Simulation summary

Cs$_2$Rb$_2$BeAsP (space group R3m); hybrid DFT (HSE06); m$_h$* (harmonic average over directions) 1.401 mₑ; G$_{VRH}$ 5.62 GPa; E$_{Hill}$ 14.95 GPa; maximum zone-centre vibrational frequency of the computational cell 823.5 cm-1; formation energy referenced to the R$\bar{3}$m phases of Cs$_2$Rb$_2$BeP$_2$ and Cs$_2$Rb$_2$BeAs$_2$ 0.317 meV per atom; isotropic Poisson ratio (VRH) 0.330
MgZn4SSe4 (space group R3m); r²SCAN+SOC; m$_h$* (harmonic average over directions) 0.368 mₑ